PBEsol gives the (11-20) surface of Ba2PtAuAs2 in P-6m2 (4.4 Å film) a ⟨d<sub>NN</sub>⟩ of 2.675 angstrom, an extent of the slab's atomic coordinates along the surface normal of 2.906 angstrom and a minimum nearest-neighbour distance of 2.397 angstrom.